Calculated properties

RPBE//rev-vdW-DF2 predicts that the reaction AlI2* + CuI* → AlI3* + Cu* on Al/Cu-terminated θ-CuAl2(101) (remark: this method puts whole depositions too far uphill) has a reaction energy (each species adsorbed separately) of 0.03 eV.
rev-vdW-DF2 predicts that AlH3(N(CH3)3) adsorbed on Al/Sc-terminated Al3Sc(111) precovered with 2.5 Me-amd per nm² (2.03 nm² cell, Me-amd: N,N'-dimethylacetamidinate) (remark: the layer rearranges into a higher form than its reference, and a lower one may exist; it may split as it lands) has a longest Al-H bond length within the adsorbate of 1.73 Å.
r²SCAN gives a Sn-on-C substitution in Ta2C (P-3m1) a Bader charge of Sn of -0.73 e, a magnetic moment of Sn of 0 μB, a relaxation volume of 21.0 Å³, a shortest Sn-Ta distance of 2.50 Å and a shortest Sn-C distance of 3.14 Å.
r2SCAN + Kubo-Greenwood on PBEsol geometries predicts that amorphous Ti60Si15O25 (melt-quenched, atoms at rest) (remark: this method missed its lab check on glasses; a learned potential made the glass) has a residual resistivity of 254 μΩ cm.
HSE06 on r2SCAN geometries predicts that AlAs:O (F-43m, N_O = 6.8×10²⁰ cm⁻³, 3.12% of As sites) (ordered neutral dopants, r2SCAN lattice parameters of the pristine host, site symmetry 3m, spin-orbit coupling neglected) (remark: not checked against measurements) has a magnetic moment per dopant of 1 μB, a magnetic moment on O of 0.05 μB and a magnetic moment on O's neighbors of 0.16 μB.
r²SCAN gives Ti at an Cu site in a-Cu50Zr50 (mean value over the sites sampled) (remark: not checked against measurements; a learned potential made the glass) a substitution energy (against bulk Ti and bulk Cu) of 0.90 eV.
LAK ΔSCF on r2SCAN geometries gives an In atom (neighbours O at 2.03, 2.18, 2.22, 2.24, 2.24 and 2.32 Å; nearest metal In at 3.19 Å; 2.56 Å from the defect) at interstitial H (charge +1; as a hydroxyl; nearest metals Zn at 2.5 Å, In at 2.6 Å, In at 2.7 Å, In at 2.9 Å and In at 3.1 Å) in In-Zn-O in the amorphous phase (In:Zn at. ratio 5:1) (remark: not checked against measurements; a learned potential made the glass; without the cell's charged background, about 0.2 eV higher per unit of positive charge) a core-level In 3d binding-energy shift (relative to its element's mean in the defect-free film) of -0.16 eV.
harmonic transition-state theory on rev-vdW-DF2 gives the reaction Ni(dmap)2* → Ni(CH3N(CH3)CH2C(CH3)O)(dmap)* + H* on Al/Ni-terminated NiAl(110) precovered with 21.9 Ni per nm² (1.64 nm² cell, dmap: 1-dimethylamino-2-propoxide) (remark: this method missed its lab check on clean surfaces' barriers; may be too fast, as any rise to the separated fragments isn't counted) a log10 of the forward rate constant in s⁻¹ (200 °C) of 6.4, a log10 of the forward rate constant in s⁻¹ (300 °C) of 7.6, a log10 of the forward rate constant in s⁻¹ (400 °C) of 8.5 and a log10 of the reaction probability per collision from the gas (300 °C) of 0.0.
ωB97M-V/SMD//B3LYP-D4 predicts that the aqueous cleavage of the Hf-O bond of Hf(OH)3-OHf(OH)3 (a cluster model of HfO2) by HF with H3O⁺ (3 further explicit waters, etchant at 1 mol/L, its parts already together, a path on which the metal first binds the new group) (remark: this method missed its lab check; the metal has fewer neighbors than in many solids, so may react far more easily than its film; the metal may hold too few waters; ωB97M-V's barriers on metals are below measured ones; forms with a further bridge, which can be much lower, were left out) has a Gibbs energy barrier at 25 °C (largest rise from the reactants or any minimum reached first) of 51.6 kJ/mol and a log10 of the Eyring rate per bond in s⁻¹ (25 °C, 1 mol/L of preassociated etchant) of 3.8.
r2SCAN-D4/SMD//B3LYP-D4 predicts that the aqueous Si-N bond scission in Si(OSiH3)(NH2)2-NHSiH3, a silicon oxynitride cluster, by HF in the presence of H3PO4 (3 more waters included explicitly, 1 mol dm⁻³ etchant with its components already associated, proceeds associatively) (remark: this method missed its lab check) has a Gibbs energy of the fourth intermediate relative to the separated reactants (adduct, 25 °C) of -112.4 kJ/mol, a Gibbs energy of the fifth transition state relative to the separated reactants (Si-N breaks, 25 °C) of -79.7 kJ/mol and a Gibbs energy of the product complex relative to the separated reactants (25 °C) of -98.4 kJ/mol.
HSE gives an O dangling bond (backed by one Si) with F in place of the O near the interface of SiO2 on Si(001) (model 2) (3.8 Å into the amorphous SiO2 from interface 2) (remark: one site in one model; shallow levels aren't counted) a stable charge across the gap of Si of 0.00 e.
HSE predicts that the Ga interstitial in rhombohedral LaAlO3 (in the lowest-energy configuration along its migration path) (remark: rough, as the host's stress is far from linear; a rival form or path lies close; not checked against measurements) has a lowest principal value of the elastic dipole (positive if it expands the crystal) (charge +3, Fermi level at the valence band top) of 17.2 eV, a middle principal value of the elastic dipole (positive if it expands the crystal) (charge +3, Fermi level at the valence band top) of 20.1 eV and a highest principal value of the elastic dipole (positive if it expands the crystal) (charge +3, Fermi level at the valence band top) of 42.0 eV.
RPBE on r2SCAN+rVV10 geometries gives Ca single atom + V_Te(top) in free-standing 1H-MoTe2 monolayer (remark: not checked against measurements; assumes that the spin changes freely) a barrier to pass through the sheet from where it lands (from above) of 3.94 eV and a barrier to pass through the sheet from where it lands (from below) of 2.02 eV.
r²SCAN predicts that the Sn-C pair (Sn_{Hf}–C_{O}) in baddeleyite-type HfO2 (O site type: 3 × Hf at mean 2.08 Å, spin polarization 1 μB at q = +3 and 0 μB at q = +2) (remark: it has rearranged away from the named sites; one charge is never the lowest (negative U); such values missed their lab check) has a relaxation energy (charge +3, from the geometry of charge +2) of 1.11 eV, a Huang Rhys factor (charge +3, from the geometry of charge +2) of 28, an effective phonon energy (charge +3, along the +3/+2 configuration coordinate) of 34 meV, a relaxation energy (charge +2, from the geometry of charge +3) of 1.31 eV, a Huang Rhys factor (charge +2, from the geometry of charge +3) of 30 and an effective phonon energy (charge +2, along the +3/+2 configuration coordinate) of 39 meV.
r²SCAN predicts that an O atom (bonded to 2 Ga; 2.53 Å from the defect) at an O vacancy (charge 0; the missing O was bonded to 2 Ga and 1 Zn; nearest metals Ga at 1.2 Å, Ga at 1.5 Å, Zn at 2.7 Å, Ga at 3.5 Å and Zn at 3.6 Å) in Ga-Zn-O in the amorphous phase (Ga:Zn at. ratio 2:1) (remark: such values missed their lab check; a learned potential made the glass; includes a lasting rearrangement of the glass; the sign means little, as η is near 1) has a quadrupole coupling C_Q of ¹⁷O of -4.91 MHz and a field-gradient asymmetry η of 0.95.
ωB97M-V/SMD//B3LYP-D4 with 12 explicit outer waters gives the aqueous equilibrium [Ag(C2O4)(H2O)2]⁻ ⇌ [Ag(C2O4)(OH)]²⁻ + H2O + H⁺ (ligand, in any protonation state: oxalate) (remark: this method missed its lab check; the method's mean absolute error on like measurements is 1.6 log units) a pKa at 25 °C of 11.0 and a standard Gibbs energy of reaction at 25 °C of 62.7 kJ/mol.